One N2 molecule in ZrO2 in the amorphous state (solute at rest in its lowest-energy site in one amorphous cell, centred 2.19 Å from the nearest atom of the solute-free host, minimum solute–host separation r(N–O) = 2.28 Å) was studied in r2SCAN+rVV10 (remark: a learned potential made the glass; for the intact gas, which may also react with the glass), where its net AIM charge on the molecule equals -0.15 e, its bond length of the molecule equals 1.117 Å, its largest shift in position of a host atom equals 0.44 Å and its distortion energy of the glass matrix equals 0.50 eV.
the gas-phase oxidative addition RhCp + H2 → RhH2Cp was studied in ωB97X-D3(BJ), where its atomic charge of Rh in the first reactant from Hirshfeld population analysis equals 0.23 e, its reacting H–H bond distance in reactant 2 equals 0.76 Å and its Mayer bond order of the reacting H–H bond in the second reactant equals 1.00.